compound  system  theory  remark  Si IAO charge (ground state) [e]
(001)Si/SiO<sub>2</sub> structure (model no. 3)  Si atom (bonded to 1 O at 1.64 Å and 3 Si at 2.33 to 2.35 Å; 3.0 Å from the defect's centre; 2.4 Å into the Si from the interface) at a regular Si-Si bond with added H (charge -1; 0.5 Å into the Si from the interface) in a stack  hybrid DFT (HSE06)  one small model of the interface; the passivant doesn't stay bonded at the defect; the named bond stays whole, and another breaks  0.47